DFT results

Calculations on LiBF4 [I41/amd] with r2SCAN meta-GGA yield a crystal density of 2.72 g cm⁻³, an energy relative to competing phases of 36 meV atom⁻¹ and an energy of cohesion of 5.02 eV/atom. Experiment gives LiBF4 (orthorhombic) a density of 1.967 g/cm³. Calculations on Bi2CdTa2O9 [I4/mmm] with r2SCAN meta-GGA yield a crystal density of 9.28 g cm⁻³, an energy relative to competing phases of 87 meV atom⁻¹ and an energy of cohesion of 5.55 eV/atom. With r2SCAN+rVV10, we obtain for KCuZnTe2 [Cm] a crystal density of 5.28 g cm⁻³ and an energy of cohesion of 2.97 eV/atom. Experimentally, KCuZnTe2 (tetragonal, I4/mmm) has a density of 5.172 g/cm³ (calculated from X-ray cell). Calculations on ScNi [Cmcm] with r2SCAN meta-GGA yield a crystal density of 5.28 g cm⁻³, an energy of cohesion of 4.78 eV/atom and an electronic DOS g(EF) of 0.72 per eV per atom. Calculations on CaPt3Au2 [P6/mmm] with r2SCAN meta-GGA yield a crystal density of 14.81 g cm⁻³, an energy of cohesion of 4.85 eV/atom and an electronic DOS g(EF) of 0.461 per eV per atom. With r2SCAN+rVV10, we obtain for Cs2Se3S2 [Cm] a crystal density of 4.21 g cm⁻³, an energy relative to competing phases of 34 meV atom⁻¹ and an energy of cohesion of 2.99 eV/atom. Calculations on SrZnN [P4/nmm] with rev-vdW-DF2 yield a crystal density of 5.00 g cm⁻³, an energy relative to competing phases of 159 meV atom⁻¹ and an electronic DOS g(EF) of 0.46 per eV per atom. Calculations on CsNaMoSe4 [I-4] with r2SCAN+rVV10 yield a crystal density of 4.06 g cm⁻³ and an energy of cohesion of 3.54 eV/atom. With r2SCAN meta-GGA, we obtain for MgTcB4 [Cmmm] a crystal density of 4.81 g cm⁻³, an energy relative to competing phases of 75 meV atom⁻¹, an energy of cohesion of 5.71 eV/atom and an electronic DOS g(EF) of 0.24 per eV per atom. With r2SCAN meta-GGA, we obtain for CeCo4B4-type YRh4B4 a crystal density of 8.64 g cm⁻³, an energy relative to competing phases of 17 meV atom⁻¹, an energy of cohesion of 6.27 eV/atom and an electronic DOS g(EF) of 0.47 per eV per atom. With r2SCAN meta-GGA, we obtain for Nb2PH2 [P-3m1] a crystal density of 6.36 g cm⁻³, an energy relative to competing phases of 196 meV atom⁻¹, an energy of cohesion of 4.59 eV/atom and an electronic DOS g(EF) of 0.56 per eV per atom. Calculations on CaGaSiH [P3m1] with r2SCAN+rVV10 yield a crystal density of 3.43 g cm⁻³, an energy relative to competing phases of 14 meV atom⁻¹ and an energy of cohesion of 3.58 eV/atom. Calculations on Li2PtGa [F-43m] with r2SCAN meta-GGA yield a crystal density of 8.51 g cm⁻³, an energy of cohesion of 3.61 eV/atom and an electronic DOS g(EF) of 0.33 per eV per atom. Calculations on ordered In1.5Al0.5Te0.5Se2.5 [Pm] with r2SCAN+rVV10 yield a crystal density of 5.44 g cm⁻³ and an energy of cohesion of 3.43 eV/atom. With vdW-DF3-opt2, we obtain for monoclinic ThC2 a crystal density of 9.23 g cm⁻³, an energy relative to competing phases of -32 meV atom⁻¹ and an electronic DOS g(EF) of 0.38 per eV per atom. Experimentally, ThC2 (C2/c) has a density of 8.96 g/cm³ (monoclinic). Calculations on NiAs-type MgS [P63/mmc] with r2SCAN+rVV10 yield a crystal density of 2.67 g cm⁻³, an energy relative to competing phases of 32 meV atom⁻¹ and an energy of cohesion of 4.11 eV/atom. Experiment gives MgS (Fm-3m) a cohesive energy of 739 kJ/mol (heats of formation). Experiment gives MgS (cubic, Fm-3m) a density of 2.68 g/cm³ (298 K).